Relaxed structures from a DFT study of an N vacancy near the interface of Si3N4 on the polar faces of GaN

They can include metastable forms and reference structures, such as a clean host or a free molecule. Learned potentials proposed many of the starting structures, and made any amorphous part.

A periodic cell (Ga75H21N145Si50, charge +2, net moment 1 μB), relaxed in r2SCAN:
291
Lattice="11.4786 0 0 -0.4415 11.4701 0 -0.2932 -0.2245 23.9293" pbc="T T T"
H 7.227 10.311 0.017
N 10.149 1.234 0.437
N 0.028 6.639 0.54
N 9.174 4.408 0.68
N 6.987 1.971 0.806
N 3.834 2.717 0.836
N 0.754 3.572 0.843
N 6.125 4.987 0.758
N 2.165 8.862 0.822
N 10.534 9.642 0.773
N 4.299 11.095 0.78
N 1.683 0.434 0.876
N 3.055 5.786 0.897
N 8.297 7.361 0.919
N 5.26 8.085 0.885
N 7.41 10.409 1.006
Ga 8.734 2.502 1.226
Ga 0.384 1.673 1.306
Ga 10.123 7.848 1.327
Ga 9.221 10.974 1.296
Ga 6.522 0.276 1.435
Ga 3.384 0.904 1.444
Ga 5.689 3.182 1.392
Ga 2.589 4.085 1.42
Ga 10.931 4.903 1.37
Ga 7.837 5.567 1.442
Ga 4.764 6.271 1.4
Ga 1.772 7.043 1.351
Ga 0.834 10.174 1.375
Ga 6.994 8.621 1.544
Ga 3.915 9.344 1.48
N 0.349 1.737 3.341
N 8.794 2.506 3.264
N 10.949 4.851 3.321
N 1.689 7.098 3.346
N 10.101 7.851 3.3
N 9.218 10.941 3.289
N 6.529 0.199 3.395
N 3.473 0.952 3.403
N 5.645 3.266 3.364
N 2.563 4.011 3.419
N 7.871 5.553 3.372
N 4.813 6.322 3.38
N 3.907 9.368 3.405
N 0.811 10.126 3.358
N 7 8.616 3.453
Ga 0.781 3.523 3.751
Ga 7.006 1.996 3.94
Ga 1.69 0.445 3.964
Ga 10.072 1.233 3.974
Ga 3.905 2.728 4.014
Ga 9.191 4.266 3.957
Ga 6.099 5.034 4.006
Ga 3.026 5.828 3.956
Ga -0.054 6.623 3.994
Ga 8.346 7.34 4.002
Ga 5.229 8.091 4.044
Ga 2.124 8.87 4.011
Ga 10.525 9.65 3.961
Ga 7.451 10.429 3.991
Ga 4.346 11.157 4.048
N 1.694 0.464 5.949
N 10.093 1.227 5.948
N 7.012 1.984 5.919
N 9.227 4.263 5.917
N 3.019 5.809 5.933
N -0.054 6.578 5.946
N 8.347 7.343 5.947
N 10.532 9.648 5.928
N 7.452 10.416 5.947
N 3.898 2.737 5.97
N 6.116 5.029 5.953
N 5.227 8.1 5.981
N 2.134 8.874 5.962
N 4.341 11.163 5.993
Ga 6.559 0.205 6.601
Ga 3.456 0.956 6.637
Ga 8.755 2.486 6.596
Ga 5.702 3.24 6.597
Ga 10.889 4.878 6.628
Ga 7.873 5.565 6.565
Ga 4.81 6.318 6.603
Ga 1.719 7.095 6.603
Ga 10.091 7.891 6.605
Ga 7.004 8.627 6.576
Ga 3.899 9.374 6.616
Ga 0.812 10.124 6.627
Ga 9.2 10.885 6.618
Ga 0.337 1.558 6.696
Ga 2.751 4.077 6.669
N 8.758 2.492 8.535
N 5.666 3.234 8.537
N 11.002 4.78 8.528
N 7.885 5.559 8.492
N 4.79 6.284 8.54
N 1.722 7.087 8.532
N 10.114 7.9 8.544
N 7 8.624 8.514
N 3.894 9.354 8.547
N 6.55 0.191 8.556
N 3.447 0.962 8.578
N 0.388 1.723 8.601
N 2.579 4.016 8.563
N 0.817 10.146 8.587
N 9.217 10.905 8.567
Ga 9.193 4.29 9.143
Ga 8.336 7.352 9.129
Ga 5.239 8.083 9.15
Ga 10.064 1.217 9.221
Ga 6.989 1.971 9.201
Ga 3.914 2.73 9.244
Ga 6.131 5.013 9.169
Ga 3.021 5.819 9.223
Ga -0.044 6.613 9.154
Ga 2.142 8.861 9.236
Ga 7.442 10.392 9.201
Ga 4.326 11.133 9.19
Ga 1.725 0.422 9.31
Ga 0.836 3.509 9.26
Ga 10.547 9.678 9.303
N 9.206 4.336 11.05
N 8.348 7.372 11.033
N 10.065 1.237 11.142
N 6.146 4.978 11.109
N 3.009 5.796 11.148
N -0.055 6.626 11.057
N 5.248 8.042 11.075
N 4.279 11.09 11.116
N 6.995 1.959 11.156
N 3.899 2.751 11.178
N 0.832 3.522 11.231
N 2.149 8.828 11.18
N 7.431 10.392 11.158
N 1.715 0.42 11.264
N 10.556 9.738 11.318
Ga 6.477 0.153 11.728
Ga 8.774 2.561 11.711
Ga 10.964 4.863 11.671
Ga 7.874 5.621 11.727
Ga 4.805 6.248 11.717
Ga 10.093 7.892 11.742
Ga 7.001 8.583 11.711
Ga 5.672 3.212 11.796
Ga 1.679 7.047 11.83
Ga 3.936 9.278 11.767
Ga 3.487 0.953 11.884
Ga 0.354 1.704 11.863
Ga 2.61 4.047 11.941
Ga 9.125 10.993 11.895
Ga 0.932 10.093 12.03
H 3.701 1.098 13.449
H 0.219 1.515 13.396
N 6.108 0.003 13.555
N 8.951 2.946 13.552
N 10.799 5.193 13.589
N 8.087 5.77 13.633
N 5.019 6.096 13.603
N 10.002 7.814 13.63
N 6.988 8.276 13.592
N 1.407 7.12 13.741
N 4.064 8.678 13.743
N 2.956 4.271 13.802
N 9.037 -0.018 13.93
N 5.587 3.127 13.87
H -0.011 4.527 14.018
N 1.569 9.807 13.955
H 6.558 3.382 14.092
Si 9.154 4.568 14.091
H 4.267 9.612 14.133
Si 8.405 7.416 14.156
Si 5.501 7.605 14.202
Si -0.213 6.831 14.273
Si 4.562 4.645 14.366
H 0.456 2.651 14.463
Si 2.388 8.329 14.487
H 9.334 10.957 14.489
Si 5.626 1.329 14.603
Si 6.97 11.162 14.622
Si 8.849 1.708 14.717
N 0.556 3.398 15.154
N 7.275 1.363 15.29
Si 2.18 3.9 15.274
Si 0.899 10.593 15.252
N 1.528 0.8 15.503
N 10.674 10.638 15.674
N 3.376 2.733 15.849
N 9.208 4.319 15.754
N 4.667 0.456 15.907
N 10.108 1.83 15.909
N 5.698 7.64 15.908
N 8.473 7.851 15.857
N 6.595 10.163 15.928
N -0.383 6.781 16.017
N 4.716 4.827 16.092
Si 10.62 3.454 16.181
N 2.809 8.035 16.17
Si -0.094 0.797 16.283
Si 3.026 1.171 16.28
H 9.04 5.105 16.37
N 1.959 5.25 16.399
Si 7.043 8.578 16.447
Si 9.809 7.577 16.901
Si 4.38 7.92 16.905
N 1.292 10.019 16.891
Si 5.277 10.855 16.923
Si 4.545 3.335 16.988
H 6.437 2.061 17.078
Si 3.452 5.387 17.207
Si 0.506 5.745 17.157
Si -0.361 10.187 17.295
N 4.252 9.57 17.532
N 11.08 4.203 17.62
Si 2.514 9.163 17.603
N 5.702 2.356 17.728
H 6.81 6.036 17.842
N 2.597 1.344 17.929
N 10.306 8.907 17.941
N -0.139 0.306 18.003
N 9.399 6.426 18.09
N 4.067 6.692 18.106
N 6.859 0.11 18.175
N 3.5 3.995 18.203
N 7.089 8.756 18.157
H 2.047 0.602 18.337
H 8.747 2.133 18.644
N 0.608 6.74 18.592
Si 7.928 5.983 18.797
Si 2.67 2.724 18.936
Si 7.377 10.35 18.882
N 9.644 2.197 19.121
Si 10.065 3.878 19.056
Si 5.923 1.262 19.154
N 8.358 4.418 19.34
N 2.111 8.845 19.338
Si 10.362 0.674 19.41
Si 10.568 6.505 19.373
N 8.982 10.662 19.505
Si 10.114 9.288 19.644
Si 6.503 8.116 19.72
Si 4.278 6.271 19.828
Si 1.61 7.263 19.94
N 4.981 -0.073 19.958
N 1.296 3.021 19.969
N 3.802 2.297 20.133
N 10.93 4.972 20.085
N 5.43 4.896 20.177
N 2.567 5.853 20.278
N 7.499 6.853 20.252
N 9.902 7.764 20.321
N 4.895 7.916 20.278
N 6.641 9.745 20.32
N 6.398 2.464 20.376
Si 7.113 4.029 20.431
N 2.142 0.312 20.513
Si 1.131 4.65 20.608
N -0.027 9.88 20.604
Si 1.718 10.057 20.584
Si 3.775 0.734 20.794
Si 4.894 3.36 20.754
Si 4.783 9.726 20.803
Si 1.129 1.591 21.049
N 10.987 0.932 21.133
H -0.388 10.692 21.12
Si 8.693 7.372 21.468
H 0.168 8.234 21.522
N 0.708 7.369 21.567
N 3.138 9.868 21.683
Si 7.262 10.086 21.915
N 8.36 0.284 22.14
N 7.359 4.298 22.174
N 0.78 4.829 22.328
N 8.209 8.742 22.333
H 7.55 0.834 22.45
N 4.512 3.636 22.417
N 9.546 6.025 22.367
N 5.533 10.139 22.413
N 4.074 0.933 22.477
Si 9.797 1.258 22.468
N 1.665 2.289 22.548
N 10.117 3.033 22.523
H 5.49 6.129 22.565
Si -0.164 6.238 22.629
Si 8.963 4.399 22.822
Si 5.783 4.728 22.927
Si 3.426 2.402 23.033
Si 0.374 3.351 23.031
Si 4.051 10.82 22.95
H 1.93 8.637 23.728
H 10.167 9.399 23.68
H 7.949 7.298 23.836
H 5.007 7.919 23.794

A periodic cell (Ga75H21N145Si50, charge +3), relaxed in r2SCAN:
291
Lattice="11.4786 0 0 -0.4415 11.4701 0 -0.2932 -0.2245 23.9293" pbc="T T T"
H 7.24 10.298 0.021
N 10.156 1.235 0.446
N 0.029 6.633 0.544
N 9.18 4.405 0.687
N 6.986 1.968 0.795
N 3.833 2.719 0.842
N 0.755 3.571 0.841
N 6.127 4.983 0.763
N 2.164 8.863 0.823
N 10.535 9.64 0.777
N 4.296 11.095 0.781
N 1.677 0.447 0.898
N 3.049 5.775 0.917
N 8.298 7.356 0.925
N 5.26 8.081 0.888
N 7.413 10.405 1.01
Ga 8.73 2.501 1.249
Ga 10.123 7.846 1.344
Ga 9.226 10.972 1.315
Ga 6.528 0.273 1.447
Ga 0.377 1.697 1.363
Ga 5.69 3.176 1.41
Ga 10.941 4.884 1.413
Ga 4.767 6.27 1.415
Ga 1.767 7.047 1.37
Ga 0.831 10.172 1.385
Ga 3.389 0.907 1.464
Ga 2.569 4.068 1.47
Ga 7.842 5.564 1.459
Ga 3.916 9.341 1.49
Ga 6.995 8.617 1.558
N 8.79 2.504 3.266
N 10.96 4.838 3.344
N 1.69 7.096 3.348
N 10.104 7.849 3.306
N 9.22 10.941 3.295
N 6.531 0.198 3.398
N 3.472 0.951 3.408
N 0.352 1.755 3.361
N 5.645 3.263 3.369
N 2.553 4.006 3.433
N 7.872 5.549 3.378
N 4.809 6.317 3.382
N 3.908 9.367 3.407
N 0.812 10.131 3.356
N 7 8.613 3.461
Ga 1.684 0.452 3.985
Ga 10.076 1.235 3.989
Ga 7.005 1.995 3.958
Ga 3.901 2.732 4.029
Ga 0.783 3.525 3.966
Ga 9.197 4.265 3.976
Ga 6.101 5.031 4.019
Ga 3.023 5.821 3.981
Ga -0.055 6.614 4.011
Ga 8.348 7.337 4.013
Ga 2.124 8.871 4.018
Ga 10.526 9.648 3.972
Ga 7.453 10.427 4.003
Ga 5.228 8.088 4.055
Ga 4.347 11.156 4.055
N 7.001 1.988 5.927
N 9.24 4.262 5.927
N 3.014 5.8 5.945
N 10.533 9.64 5.931
N 1.685 0.478 5.957
N 10.098 1.232 5.953
N 3.881 2.746 5.978
N 6.122 5.029 5.959
N -0.053 6.56 5.955
N 8.348 7.34 5.952
N 5.224 8.092 5.987
N 2.129 8.882 5.965
N 7.457 10.416 5.954
N 4.34 11.162 5.997
Ga 6.56 0.206 6.6
Ga 3.45 0.96 6.63
Ga 0.365 1.695 6.644
Ga 8.755 2.489 6.59
Ga 5.678 3.246 6.597
Ga 2.612 4.041 6.623
Ga 11.004 4.766 6.573
Ga 7.895 5.554 6.563
Ga 4.797 6.301 6.604
Ga 1.714 7.095 6.597
Ga 10.102 7.869 6.601
Ga 7.006 8.623 6.573
Ga 3.897 9.371 6.613
Ga 0.805 10.147 6.625
Ga 9.215 10.898 6.612
N 8.758 2.492 8.534
N 5.665 3.235 8.543
N 11.008 4.774 8.517
N 7.887 5.56 8.495
N 4.79 6.283 8.546
N 1.722 7.088 8.533
N 10.115 7.897 8.544
N 7 8.623 8.514
N 3.894 9.354 8.549
N 6.549 0.191 8.558
N 3.447 0.965 8.578
N 0.391 1.734 8.59
N 2.571 4.015 8.556
N 0.819 10.15 8.589
N 9.22 10.906 8.566
Ga 9.208 4.293 9.119
Ga -0.049 6.598 9.13
Ga 8.337 7.351 9.117
Ga 5.239 8.082 9.138
Ga 10.078 1.223 9.197
Ga 6.993 1.973 9.187
Ga 3.904 2.74 9.219
Ga 6.134 5.014 9.155
Ga 3.017 5.808 9.201
Ga 2.138 8.86 9.221
Ga 7.446 10.392 9.183
Ga 4.324 11.136 9.175
Ga 1.715 0.436 9.288
Ga 0.833 3.511 9.258
Ga 10.548 9.674 9.282
N 9.207 4.336 11.041
N -0.056 6.626 11.05
N 8.348 7.374 11.032
N 10.071 1.241 11.133
N 6.148 4.981 11.107
N 3.011 5.794 11.149
N 5.249 8.042 11.075
N 7.435 10.39 11.15
N 4.279 11.09 11.111
N 6.997 1.956 11.154
N 3.899 2.754 11.175
N 0.833 3.524 11.244
N 2.147 8.827 11.177
N 1.72 0.427 11.266
N 10.557 9.737 11.311
Ga 6.482 0.148 11.704
Ga 8.779 2.562 11.693
Ga 10.961 4.865 11.653
Ga 7.879 5.62 11.705
Ga 4.807 6.249 11.697
Ga 10.094 7.893 11.722
Ga 7.003 8.585 11.697
Ga 3.935 9.278 11.741
Ga 5.677 3.214 11.764
Ga 1.676 7.047 11.805
Ga 3.494 0.955 11.864
Ga 0.352 1.706 11.859
Ga 2.611 4.044 11.911
Ga 9.131 10.995 11.861
Ga 0.926 10.099 11.997
H 3.775 1.12 13.445
H 0.212 1.529 13.398
N 6.114 -0.018 13.54
N 8.942 2.948 13.547
N 10.789 5.196 13.584
N 8.078 5.775 13.628
N 5.017 6.095 13.603
N 10 7.809 13.624
N 6.984 8.283 13.592
N 1.412 7.103 13.74
N 4.06 8.671 13.741
N 2.975 4.267 13.82
N 9.037 -0.016 13.925
N 5.59 3.125 13.876
H -0.023 4.527 13.999
N 1.558 9.792 13.955
H 6.568 3.367 14.081
Si 9.146 4.567 14.081
Si 8.4 7.419 14.148
H 4.264 9.611 14.118
Si 5.499 7.614 14.194
Si -0.22 6.825 14.265
Si 4.599 4.638 14.369
H 0.454 2.668 14.455
Si 2.389 8.326 14.473
H 9.336 10.957 14.472
Si 5.623 1.316 14.558
Si 6.974 11.154 14.607
Si 8.845 1.703 14.701
N 0.548 3.409 15.157
Si 0.889 10.583 15.246
N 7.266 1.355 15.273
Si 2.156 3.93 15.291
N 1.525 0.793 15.495
N 10.667 10.639 15.675
N 9.199 4.329 15.75
N 4.661 0.474 15.893
N 10.099 1.834 15.906
N 3.338 2.762 15.869
N 5.697 7.638 15.906
N 8.472 7.853 15.856
N 6.589 10.164 15.923
N -0.382 6.786 16.017
N 4.731 4.826 16.098
Si 10.605 3.459 16.178
N 2.813 8.032 16.17
Si -0.105 0.798 16.275
Si 3.021 1.167 16.259
H 9.032 5.12 16.358
N 1.962 5.269 16.414
Si 7.043 8.579 16.442
Si 9.807 7.58 16.898
Si 4.385 7.922 16.904
N 1.285 10.015 16.889
Si 5.28 10.869 16.907
Si 4.557 3.341 16.987
H 6.438 2.056 17.071
Si 3.463 5.398 17.211
Si 0.493 5.753 17.16
Si -0.366 10.192 17.295
N 4.239 9.582 17.51
N 11.076 4.207 17.618
Si 2.504 9.162 17.604
N 5.693 2.337 17.716
H 6.814 6.035 17.84
N 2.594 1.346 17.913
N 10.302 8.91 17.943
N -0.136 0.311 18.002
N 9.404 6.435 18.098
N 4.075 6.699 18.109
N 6.849 0.11 18.171
N 3.504 3.993 18.196
N 7.084 8.76 18.154
H 1.974 0.634 18.277
H 8.749 2.133 18.648
N 0.607 6.743 18.597
Si 7.932 5.981 18.794
Si 2.673 2.716 18.938
Si 7.373 10.354 18.881
N 9.648 2.199 19.12
Si 10.066 3.877 19.055
Si 5.91 1.257 19.158
N 8.365 4.421 19.343
N 2.113 8.844 19.335
Si 10.366 0.68 19.417
Si 10.571 6.507 19.382
N 8.98 10.669 19.501
Si 10.108 9.299 19.639
Si 6.508 8.125 19.72
Si 4.285 6.277 19.833
Si 1.612 7.263 19.941
N 4.981 -0.082 19.957
N 1.312 3.02 19.974
N 3.832 2.284 20.102
N 10.944 4.971 20.08
N 5.434 4.896 20.16
N 7.511 6.862 20.25
N 2.573 5.855 20.274
N 9.893 7.771 20.327
N 4.902 7.918 20.279
N 6.646 9.751 20.322
N 6.404 2.468 20.359
Si 7.127 4.027 20.44
N 2.143 0.314 20.497
Si 1.142 4.648 20.621
N -0.028 9.878 20.601
Si 1.719 10.059 20.581
Si 3.776 0.729 20.795
Si 4.898 3.362 20.754
Si 4.785 9.726 20.812
N 10.988 0.927 21.136
Si 1.127 1.586 21.057
H -0.394 10.681 21.131
N 0.689 7.359 21.55
Si 8.691 7.367 21.49
H 0.169 8.237 21.525
N 3.134 9.871 21.679
Si 7.261 10.096 21.922
N 8.361 0.285 22.15
N 7.362 4.294 22.175
N 0.784 4.825 22.33
N 8.203 8.743 22.331
N 4.512 3.632 22.41
N 9.549 6.018 22.363
N 5.529 10.143 22.409
H 7.563 0.821 22.516
N 4.074 0.935 22.471
Si 9.801 1.255 22.498
N 1.668 2.284 22.548
N 10.122 3.031 22.519
H 5.49 6.116 22.557
Si -0.165 6.231 22.654
Si 8.966 4.389 22.84
Si 5.785 4.72 22.943
Si 3.427 2.401 23.049
Si 0.375 3.346 23.044
Si 4.051 10.825 22.963
H 1.931 8.637 23.731
H 10.168 9.398 23.685
H 7.944 7.287 23.844
H 5.009 7.912 23.797

A periodic cell (Ga75H21N145Si50, net moment 1 μB), relaxed in r2SCAN:
291
Lattice="11.4786 0 0 -0.4415 11.4701 0 -0.2932 -0.2245 23.9293" pbc="T T T"
H 7.262 10.318 0.028
N 10.152 1.248 0.453
N 0.025 6.658 0.523
N 9.157 4.412 0.667
N 6.978 1.976 0.8
N 3.819 2.726 0.849
N 0.741 3.585 0.833
N 6.114 4.99 0.764
N 2.156 8.871 0.836
N 10.529 9.658 0.787
N 4.292 11.098 0.785
N 1.667 0.457 0.87
N 3.038 5.773 0.885
N 8.292 7.37 0.921
N 5.251 8.081 0.902
N 7.415 10.416 1.02
Ga 8.725 2.509 1.249
Ga 10.121 7.861 1.339
Ga 9.228 10.995 1.333
Ga 0.389 1.712 1.382
Ga 5.676 3.181 1.412
Ga 10.921 4.909 1.375
Ga 7.83 5.574 1.45
Ga 4.734 6.263 1.426
Ga 1.772 7.041 1.366
Ga 0.831 10.199 1.396
Ga 6.52 0.282 1.45
Ga 3.365 0.911 1.463
Ga 2.55 4.087 1.488
Ga 3.907 9.346 1.497
Ga 6.987 8.626 1.562
N 8.79 2.514 3.268
N 10.904 4.904 3.272
N 10.09 7.882 3.302
N 9.222 10.968 3.313
N 6.53 0.204 3.403
N 3.474 0.953 3.41
N 0.361 1.795 3.375
N 5.636 3.267 3.373
N 2.518 4 3.447
N 7.847 5.567 3.37
N 4.789 6.317 3.399
N 1.686 7.101 3.352
N 3.905 9.37 3.415
N 0.812 10.142 3.369
N 6.991 8.626 3.467
Ga 1.68 0.474 3.994
Ga 10.102 1.267 4.014
Ga 7.006 2.004 3.959
Ga 3.882 2.739 4.037
Ga 0.706 3.607 4.05
Ga 9.185 4.287 3.958
Ga 6.087 5.035 4.022
Ga 2.998 5.8 4.004
Ga -0.07 6.635 3.994
Ga 8.343 7.348 4.009
Ga 2.117 8.872 4.025
Ga 10.528 9.668 3.981
Ga 7.458 10.441 4.011
Ga 5.219 8.084 4.062
Ga 4.344 11.161 4.06
N 7.029 1.981 5.931
N 9.21 4.274 5.911
N -0.064 6.59 5.941
N 8.345 7.346 5.949
N 10.538 9.649 5.94
N 1.717 0.438 5.964
N 10.173 1.266 5.982
N 3.924 2.718 5.983
N 6.118 5.026 5.964
N 2.986 5.728 5.972
N 5.224 8.073 5.996
N 2.139 8.858 5.973
N 7.481 10.422 5.963
N 4.364 11.143 6.003
Ga 11.042 4.732 6.445
Ga 6.577 0.205 6.602
Ga 3.471 0.944 6.631
Ga 8.789 2.493 6.584
Ga 5.692 3.237 6.596
Ga 7.891 5.556 6.559
Ga 4.768 6.268 6.604
Ga 1.714 7.063 6.591
Ga 10.103 7.874 6.597
Ga 7.009 8.624 6.573
Ga 3.902 9.357 6.616
Ga 0.819 10.138 6.626
Ga 9.25 10.932 6.616
Ga 0.502 1.782 6.679
Ga 2.536 3.908 6.655
N 8.774 2.485 8.535
N 5.682 3.226 8.546
N 11.032 4.754 8.454
N 7.897 5.556 8.494
N 4.8 6.277 8.548
N 1.731 7.077 8.532
N 10.122 7.891 8.545
N 7.007 8.62 8.516
N 6.562 0.187 8.563
N 3.462 0.954 8.587
N 0.407 1.706 8.649
N 2.601 4.006 8.606
N 3.903 9.346 8.555
N 0.831 10.139 8.597
N 9.229 10.9 8.573
Ga 9.239 4.292 9.093
Ga -0.042 6.571 9.106
Ga 8.346 7.346 9.114
Ga 5.246 8.072 9.138
Ga 10.096 1.215 9.204
Ga 7.01 1.972 9.19
Ga 3.921 2.732 9.236
Ga 6.145 5.007 9.156
Ga 3.028 5.796 9.206
Ga 2.144 8.845 9.224
Ga 7.458 10.388 9.186
Ga 4.335 11.128 9.181
Ga 1.73 0.423 9.307
Ga 0.848 3.501 9.256
Ga 10.56 9.667 9.284
N 9.22 4.333 11.026
N -0.05 6.617 11.034
N 8.355 7.371 11.028
N 10.073 1.232 11.143
N 6.156 4.977 11.106
N 5.256 8.037 11.074
N 4.29 11.083 11.117
N 7.007 1.953 11.158
N 3.912 2.745 11.188
N 3.018 5.796 11.15
N 2.155 8.823 11.18
N 7.442 10.384 11.154
N 1.736 0.418 11.288
N 0.837 3.52 11.25
N 10.566 9.732 11.316
Ga 6.491 0.146 11.716
Ga 8.788 2.561 11.69
Ga 10.972 4.86 11.655
Ga 7.89 5.614 11.702
Ga 4.811 6.243 11.706
Ga 10.104 7.884 11.721
Ga 7.008 8.578 11.7
Ga 5.686 3.212 11.783
Ga 1.681 7.04 11.811
Ga 3.942 9.271 11.75
Ga 3.51 0.953 11.877
Ga 0.36 1.702 11.86
Ga 2.615 4.046 11.927
Ga 9.137 10.989 11.871
Ga 0.939 10.091 12.017
H 0.211 1.513 13.397
N 6.109 -0.023 13.545
H 3.809 1.12 13.462
N 8.953 2.947 13.543
N 10.799 5.195 13.584
N 8.09 5.77 13.62
N 5.021 6.093 13.602
N 10.003 7.814 13.621
N 6.988 8.275 13.589
N 1.405 7.119 13.734
N 4.064 8.671 13.741
N 2.956 4.268 13.801
N 9.03 -0.015 13.932
N 5.586 3.13 13.867
H -0.009 4.531 14.003
N 1.572 9.806 13.961
H 6.556 3.376 14.099
Si 9.155 4.567 14.077
Si 8.406 7.413 14.142
H 4.269 9.608 14.122
Si 5.501 7.602 14.193
Si -0.214 6.832 14.262
Si 4.562 4.641 14.357
H 0.448 2.653 14.45
Si 2.388 8.326 14.479
H 9.329 10.96 14.484
Si 5.589 1.313 14.563
Si 6.964 11.165 14.618
Si 8.835 1.708 14.704
N 0.552 3.392 15.151
N 7.255 1.366 15.27
Si 2.176 3.897 15.267
Si 0.896 10.589 15.252
N 1.522 0.797 15.503
N 9.203 4.322 15.744
N 10.671 10.636 15.676
N 3.367 2.728 15.848
N 4.655 0.445 15.902
N 10.096 1.829 15.905
N 5.696 7.641 15.905
N 8.471 7.853 15.851
N 6.593 10.166 15.928
N -0.386 6.783 16.012
N 4.711 4.823 16.088
Si 10.613 3.452 16.171
N 2.806 8.034 16.168
Si -0.103 0.798 16.278
Si 3.02 1.166 16.279
H 9.043 5.111 16.355
N 1.953 5.247 16.396
Si 7.041 8.58 16.441
Si 9.806 7.578 16.894
Si 4.376 7.918 16.9
N 1.289 10.02 16.896
Si 5.271 10.855 16.917
Si 4.537 3.331 16.981
H 6.418 2.048 17.062
Si 3.448 5.385 17.202
Si 0.5 5.745 17.151
Si -0.364 10.191 17.298
N 4.249 9.568 17.53
N 11.071 4.202 17.611
Si 2.512 9.16 17.602
N 5.693 2.35 17.719
H 6.808 6.039 17.833
N 2.591 1.342 17.928
N 10.3 8.91 17.938
N -0.147 0.31 18.002
N 9.394 6.428 18.085
N 4.064 6.69 18.1
N 6.85 0.112 18.174
N 3.494 3.992 18.197
N 7.085 8.759 18.154
H 2.047 0.6 18.341
H 8.739 2.131 18.648
N 0.602 6.742 18.585
Si 7.923 5.986 18.791
Si 2.667 2.723 18.935
Si 7.369 10.353 18.882
Si 10.056 3.88 19.049
N 9.639 2.199 19.117
Si 5.91 1.267 19.152
N 8.348 4.419 19.333
N 2.106 8.845 19.336
Si 10.359 0.679 19.418
Si 10.563 6.507 19.37
N 8.975 10.666 19.503
Si 10.106 9.29 19.642
Si 6.497 8.119 19.72
Si 4.272 6.27 19.825
Si 1.602 7.263 19.938
N 4.972 -0.069 19.957
N 1.291 3.021 19.963
N 3.803 2.295 20.126
N 10.923 4.972 20.072
N 5.419 4.895 20.167
N 7.492 6.853 20.245
N 2.561 5.854 20.269
N 9.893 7.766 20.315
N 4.889 7.918 20.274
N 6.635 9.749 20.319
N 6.392 2.468 20.369
Si 7.104 4.035 20.432
N 2.136 0.315 20.512
Si 1.119 4.649 20.609
N -0.032 9.885 20.595
Si 1.714 10.06 20.584
Si 3.769 0.737 20.802
Si 4.887 3.362 20.759
Si 4.775 9.733 20.807
N 10.982 0.932 21.137
Si 1.123 1.595 21.056
H -0.393 10.698 21.111
Si 8.688 7.367 21.468
H 0.163 8.233 21.512
N 0.701 7.367 21.552
N 3.132 9.875 21.68
Si 7.254 10.089 21.92
N 8.36 0.28 22.155
N 7.348 4.304 22.168
N 0.767 4.831 22.318
N 8.199 8.74 22.321
N 4.505 3.636 22.416
N 9.539 6.022 22.354
N 5.524 10.145 22.409
H 7.559 0.819 22.506
N 4.067 0.94 22.481
Si 9.798 1.26 22.502
N 1.664 2.3 22.54
N 10.111 3.035 22.515
H 5.48 6.124 22.562
Si -0.169 6.243 22.638
Si 8.953 4.396 22.826
Si 5.772 4.726 22.942
Si 0.37 3.355 23.04
Si 4.045 10.828 22.964
Si 3.414 2.409 23.054
H 1.919 8.648 23.743
H 10.168 9.426 23.694
H 7.942 7.307 23.84
H 4.996 7.906 23.811
